[r2SCAN+rVV10] hexagonal WS₂(0001)/rhombohedral MoS₂(0001) interface: ideal work of separation (W_sep) = 0.363 J m-2, shortest distance across the interface = 3.54 Å, interface dipole = -0.0322 eV